Ga2BiSb [I-42d] | PBEsol | mean surface energy of the equilibrium shape 0.495 J/m² | flatness of the equilibrium shape 1 | elongation of the equilibrium shape 1 | sphericity of the equilibrium shape 0.96 | formation energy of a 5 nm particle 0.084 eV per atom
HfCoP [Pnma, #62] | PBEsol | mean surface energy of the equilibrium shape 2.365 J/m² | share of the equilibrium shape on its main form of face 30 % | flatness of the equilibrium shape 1.04 | elongation of the equilibrium shape 1.02 | sphericity of the equilibrium shape 0.95 | formation energy of a 5 nm particle -0.987 eV per atom
NaW2O6 [Fm-3m] | r2SCAN | mean surface energy of the equilibrium shape 1.092 J/m² | flatness of the equilibrium shape 1 | elongation of the equilibrium shape 1 | sphericity of the equilibrium shape 0.97 | formation energy of a 5 nm particle -2.229 eV per atom
Fe6CoSi [R3m, #160] | r2SCAN | mean surface energy of the equilibrium shape 2.49 J/m² | flatness of the equilibrium shape 1 | elongation of the equilibrium shape 1.006 | sphericity of the equilibrium shape 0.97 | formation energy of a 5 nm particle 0.053 eV per atom
AlB2-type titanium diboride [P6/mmm, #191] | PBEsol | mean surface energy of the equilibrium shape 3.64 J/m² | flatness of the equilibrium shape 1.08 | elongation of the equilibrium shape 1 | sphericity of the equilibrium shape 0.93 | formation energy of a 5 nm particle -0.880 eV per atom
La2ZnNiO6 [P21/c, #14] | r²SCAN+U | mean surface energy of the equilibrium shape 1.34 J/m² | share of the equilibrium shape on its main form of face 35 % | flatness of the equilibrium shape 1.07 | elongation of the equilibrium shape 1.024 | sphericity of the equilibrium shape 0.92 | formation energy of a 5 nm particle -2.425 eV per atom
Y4AlSe2 [I4/mmm, #139] | r2SCAN | mean surface energy of the equilibrium shape 0.53 J/m² | share of the equilibrium shape on its main form of face 51 % | flatness of the equilibrium shape 1.901 | elongation of the equilibrium shape 1 | formation energy of a 5 nm particle -1.085 eV per atom
CsAg3Se2 [C2/m] | r2SCAN | mean surface energy of the equilibrium shape 0.29 J/m² | share of the equilibrium shape on its main form of face 27 % | flatness of the equilibrium shape 1.01 | elongation of the equilibrium shape 1.24 | sphericity of the equilibrium shape 0.91 | formation energy of a 5 nm particle -0.476 eV per atom
Lu2SI2 [P-3m1] | r²SCAN+rVV10 | mean surface energy of the equilibrium shape 0.30 J/m² | share of the equilibrium shape on its main form of face 61 % | flatness of the equilibrium shape 4.293 | elongation of the equilibrium shape 1 | sphericity of the equilibrium shape 0.67 | formation energy of a 5 nm particle -1.600 eV per atom
L12 MnPt3 [Pm-3m] | r2SCAN | mean surface energy of the equilibrium shape 1.91 J/m² | share of the equilibrium shape on its main form of face 56 % | flatness of the equilibrium shape 1 | elongation of the equilibrium shape 1 | sphericity of the equilibrium shape 0.94 | formation energy of a 5 nm particle -0.287 eV per atom
gadolinium monobismuthide (GdBi) [Fm-3m, #225] | r2SCAN | mean surface energy of the equilibrium shape 0.54 J/m² | share of the equilibrium shape on its main form of face 100 % | flatness of the equilibrium shape 1 | elongation of the equilibrium shape 1 | formation energy of a 5 nm particle -0.927 eV per atom
L10 iron palladium, face: (0 0 1) | r2SCAN | mean surface energy of the equilibrium shape 1.90 J/m² | share of the equilibrium shape on its main form of face 44 % | flatness of the equilibrium shape 1 | elongation of the equilibrium shape 1.039 | sphericity of the equilibrium shape 0.96 | formation energy of a 5 nm particle 0.085 eV per atom